Simulation summary

Task: estimate the DFT (r2SCAN) result for tetragonal ordered Ba$_{0.25}$Sr$_{0.75}$TiO$_3$ in I4mm, #107.
Answer: orientationally averaged clamped-ion permittivity 5.52

Q: What does DFT (r2SCAN) give for tetragonal CdGeIn$_2$N$_4$ in I$\bar{4}$2m, #121?
A: The orientationally averaged clamped-ion permittivity is 7.73.

Q: What does DFT (r2SCAN) give for tetragonal ordered ZnSn$_{0.5}$Ge$_{0.5}$As$_2$ in I$\bar{4}$, #82?
A: The orientationally averaged clamped-ion permittivity is 13.77.

Q: What does r²SCAN+rVV10 and r²SCAN give for orthorhombic antiperovskite OSiSr$_3$?
A: The orientationally averaged clamped-ion permittivity is 11.38.

Task: estimate the DFT (r2SCAN) result for orthorhombic BaLa$_2$N$_4$Ti in Cmcm, #63.
Answer: orientationally averaged clamped-ion permittivity 7.25

Q: What does DFT (r2SCAN) give for orthorhombic GeMgSr in Pnma, #62?
A: The orientationally averaged clamped-ion permittivity is 16.10.

Q: What does DFT (r2SCAN) give for rhombohedral LiNbO$_6$Sr$_3$ in R$\bar{3}$c, #167?
A: The orientationally averaged clamped-ion permittivity is 3.80, the mean static relative permittivity ε$_s$ is 23.8, the average polar phonon energy is 65 meV and the average phonon energy is 35 meV.

Task: estimate the r²SCAN+rVV10 and r²SCAN result for Ag2InGaTe2Se2 in C2.
Answer: orientationally averaged clamped-ion permittivity 8.92

Task: estimate the DFT (r2SCAN) result for weberite-type La$_3$O$_7$Ta.
Answer: orientationally averaged clamped-ion permittivity 4.48

Task: estimate the DFT (r2SCAN) result for rhombohedral Ca$_3$O$_5$Si.
Answer: orientationally averaged clamped-ion permittivity 3.03

Task: estimate the DFT (r2SCAN) result for monoclinic In$_2$Se$_5$ in Cc, #9.
Answer: orientationally averaged clamped-ion permittivity 7.70, mean static relative permittivity ε$_s$ 12.8, average polar phonon energy 16 meV and average phonon energy 16 meV

Q: What does r²SCAN+rVV10 and r²SCAN give for monoclinic AsS$_6$Sb$_3$ in P2$_1$/m, #11?
A: The orientationally averaged clamped-ion permittivity is 11.67.